DFT results

We ran CCSD(T)//ωB97X-D3(BJ) on gaseous TaO2H (name: hydridodioxotantalum) (remark: not checked against measurements) and found that its vertical ionization energy is 10.69 eV, its adiabatic ionization energy (the cation is rearranged) is 7.99 eV, its vertical electron affinity is 2.06 eV, its adiabatic electron affinity is 2.21 eV and its anion vertical detachment energy is 2.36 eV.

We ran PBE0-D3(BJ)//ωB97X-D3(BJ) on gaseous W(NMe2) (name: (dimethylamido)tungsten) (remark: not checked against measurements) and found that its vertical ionization energy is 6.15 eV, its adiabatic ionization energy is 6.14 eV, its vertical electron affinity is 0.29 eV, its adiabatic electron affinity is 0.46 eV and its anion vertical detachment energy is 0.67 eV.